Calculated properties

Crystal	System	Functional	Remark	¹⁷O quadrupole coupling C_Q (eQV_zz/h) [MHz]
a-InGaZnO4 cooled at a rate of 270 × 10¹² K/s	O atom (bonded to 2 In, 1 Ga and 1 Zn at 2.03 to 2.17 Å), pristine, quenched model 1	HSE06 on r²SCAN geometries	such values missed their lab check; a learned potential made the glass	-0.94